{"formula": "RbGeH3", "sg": "P21/m", "xc": "HSE06", "D_calc [g cm⁻³]": 2.748, "average nearest-neighbor distance [Å]": 1.890, "lattice parameter along the a axis [Å]": 5.007, "b-axis lattice constant [Å]": 5.659, "cell parameter along the c axis [Å]": 7.297, "lattice angle β of the conventional cell [degrees]": 109.7}